DFT results

TaMoN$_{2}$, film, in (10-10) orientation,, t ≈ 8 Å, outermost N atoms replaced with P
functional: GGA-PBE
work function: 4.95 eV

B2 WMo (110) surface, 8.9 Å thin film
functional: GGA-PBEsol
work function: 4.81 eV

RuO2 (P42/mnm), (100) surface, 6.7 Å film
functional: GGA-PBE
work function: 5.65 eV
expt.: RuO2 (tetragonal, P42/mnm): work function = 5.2 eV

IrPtSi$_{2}$ (100) surface (Pmn2$_{1}$, No. 31), 5.3 Å thin film
functional: r2SCAN+rVV10
work function: 4.98 eV

CoAl3 (R-3m), (11-20) surface, 8.4 Å film
functional: GGA-PBEsol
work function: 4.14 eV

RuCo$_{6}$ (001) surface (C2/m, No. 12), 11.0 Å thin film
functional: GGA-PBEsol
work function: 4.27 eV

Cu3Al2, (001) film, about 8 Å thick ({210} on the underlying cubic axes)
functional: r2SCAN meta-GGA
work function: 4.37 eV

HfNbSeSTe2, As substituting for Se in a sheet, 1 in 6
functional: r2SCAN meta-GGA
work function: 4.85 eV

Nb$_{2}$SnS (010) surface (Imm2, No. 44), 3.5 Å thin film
functional: GGA-PBEsol
remark: doubtful
work function: 4.84 eV

In$_{2}$SeS, Sb$_{\mathrm{Se}}$ defect in a sheet, 1 of 9 replaced
functional: WC
remark: doubtful
work function: 5.94 eV

MgNb$_{2}$O$_{5}$ (001) surface (Cmcm, No. 63), 14.7 Å thin film
functional: GGA-PBEsol
work function: 4.36 eV

TiPdSi2 (Pmn21), (010) surface, 11.8 Å film
functional: GGA-PBE
work function: 4.59 eV

molybdenum(IV) selenide, neutral V$_{\mathrm{Mo}}$ defect in a sheet, 36-atom supercell
functional: GGA-PBEsol
work function: 4.97 eV

CuAuSn, film, in (001) orientation,, thickness t ≈ 13 Å
functional: GGA-PBEsol
work function: 4.59 eV

PtNiSi2 (Pmc21), (010) surface, 5.9 Å film
functional: GGA-PBEsol
work function: 4.64 eV

Co$_{2}$ZrSi$_{2}$ (100) surface (I4/mmm, No. 139), 3.7 Å thin film
functional: r2SCAN meta-GGA
work function: 4.63 eV

ZrTiSi$_{2}$ (010) surface (Pmn2$_{1}$, No. 31), 6.7 Å thin film
functional: DFT-LDA
work function: 2.97 eV

Fe$_{5}$PtNi$_{4}$ (110) surface (P4/mmm, No. 123), 5.4 Å thin film
functional: GGA-PBEsol
work function: 4.88 eV

Ti$_{2}$NbN$_{3}$ (010) surface (Immm, No. 71), 4.3 Å thin film
functional: GGA-PBE
work function: 2.81 eV

NbRu2Al (P4/mmm), (110) surface, 8.8 Å film
functional: GGA-PBEsol
work function: 4.66 eV

AuCuSn$_{2}$ (010) surface (Pnnm, No. 58), 3.6 Å thin film
functional: rev-vdW-DF2
work function: 4.45 eV

WMo2Si6 (C222), (001) surface, 19.7 Å film
functional: r2SCAN meta-GGA
work function: 4.06 eV

B2 CoFe (110) surface, 12.1 Å thin film
functional: GGA-PBE
work function: 4.84 eV

elemental rhodium (111) surface, 4.4 Å thin film
functional: vdW-DF-C09
work function: 5.19 eV
expt.: work function = 5.2 eV (single crystal, (111) face)